Simulation summary

Q: What does harmonic transition-state theory on RPBE//rev-vdW-DF2 give for the reaction Ru(C6H6)(chd)* + O* → Ru(chd)* + cyclo[CH(O)CHCHCHCHCH]* on Ru(0001) precovered with 5.0 O per nm² (1.59 nm² cell, chd: 1,3-cyclohexadiene) (remark: only an estimate, as no saddle converged; may be too fast, as any rise to the separated fragments isn't counted)?
A: The log10 of the forward rate constant in s⁻¹ (200 °C, per site at unit coverages) is -3.1, the log10 of the forward rate constant in s⁻¹ (300 °C, per site at unit coverages) is -0.4 and the log10 of the forward rate constant in s⁻¹ (400 °C, per site at unit coverages) is 1.5.

Q: What does harmonic transition-state theory on r2SCAN+rVV10//rev-vdW-DF2 give for the bond scission of adsorbed HCOO that gives HCO* and O* on iridium (100) (remark: the same calculation in rev-vdW-DF2 missed its lab check on barriers)?
A: The log10 of the forward rate constant in s⁻¹ (200 °C) is 5.0, the log10 of the forward rate constant in s⁻¹ (300 °C) is 6.3, the log10 of the forward rate constant in s⁻¹ (400 °C) is 7.2 and the log10 of the backward rate constant in s⁻¹ (300 °C, per site at unit coverages) is 6.5.

Task: estimate the harmonic transition-state theory on r2SCAN+rVV10//rev-vdW-DF2 result for the decomposition of adsorbed SiH₂OC(CF₃)(CHC(CF₃)(O)) to adsorbed hfac and SiH₂ on Rh(100) (hfac: hexafluoroacetylacetonate) (remark: the same calculation in rev-vdW-DF2 missed its lab check on barriers; the saddle is mainly another motion than the bond's breaking; a reactant or product has no intact minimum; further bonds break past the saddle).
Answer: log10 of the forward rate constant in s⁻¹ (200 °C) 12.5, log10 of the forward rate constant in s⁻¹ (300 °C) 12.5 and log10 of the forward rate constant in s⁻¹ (400 °C) 12.5